gaseous NbCl4(OtBu)⁺, doublet, cation of: (tert-butoxo)tetrachloroniobium by ωB97X-D3(BJ) (remark: the ion is at best metastable) => largest Cl-Nb-O angle 106 degrees